Calculated properties

Within r2SCAN+rVV10, Fm-3m HfN(100) on Fm-3m PbS(100) (remark: this method failed a lab check: work of separation) is found to have a work of separation of 1.53 J/m². Within r2SCAN+rVV10, BaWO4(001) (I4_1/a) on a SiSe2(110) (Ibam) substrate is found to have a work of separation of 0.27 J/m², a shortest distance across of 3.24 Å and an interface dipole of 0.43 eV.